We ran PBEsol+SOC on K2CeF6 in P-62m and found that its calculated smallest direct gap is 2.225 eV. When Al$_4$ZrGeO$_{10}$ in Amm2, No. 38 is calculated with rigid-ion Morse (force field), the volume is 10.5 Å³ per atom. When AgPbOBr in P4/nmm, No. 129 (at 2 GPa) is calculated with r2SCAN+rVV10, the volume is 24.2 Å³ per atom. We ran r2SCAN+D3(BJ) on C20H18 in C2 (remark: without LO-TO splitting) and found that its top optical phonon is 3188 cm⁻¹.